First-principles data

We ran DFT (r2SCAN) on trigonal Ga$_2$Rh$_4$Sc$_3$ (space group P$\bar{3}$m1, no. 164) and found that its λ at the reflectance dip is 450 nm and its dip reflectivity R$_{dip}$ is 43 %.

We ran DFT (r2SCAN) on cubic Fe$_2$RuTa (space group F$\bar{4}$3m, no. 216) and found that its λ at the reflectance dip is 540 nm and its dip reflectivity R$_{dip}$ is 53 %.

When tetragonal Ta$_3$W (space group P4/mmm, no. 123) is calculated with DFT (r2SCAN), the λ at the reflectance dip is 580 nm and the dip reflectivity R$_{dip}$ is 44 %.

When orthorhombic AgLa$_2$Pd (space group Amm2, no. 38) is calculated with DFT (r2SCAN), the λ at the reflectance dip is 430 nm and the dip reflectivity R$_{dip}$ is 39 %.